Computed values

r2SCAN with spin–orbit coupling gives Ag2HgSiO4 (Fmm2) (remark: The undoped crystal's own electrons and holes change the coefficient by 10 μV/K or more up to 10²⁰ per cm³ at 300 K, up to 10²¹ at 600 K and up to 10²¹ at 900 K, and the second set's often at heavier doping and lower temperature too. Those values, of which some even have their sign reversed, hang on the gap, and on giving electrons and holes the same relaxation time. r2SCAN usually makes a gap too narrow. HSE06 gives these bands a gap of 1.09 eV) a undoped Seebeck coefficient (a, 300 K) of -64 μV/K, a undoped Seebeck coefficient (a, 600 K) of -64 μV/K, a undoped Seebeck coefficient (a, 900 K) of -74 μV/K, a undoped Seebeck coefficient (b, 300 K) of -96 μV/K, a undoped Seebeck coefficient (b, 600 K) of -85 μV/K and a undoped Seebeck coefficient (b, 900 K) of -87 μV/K.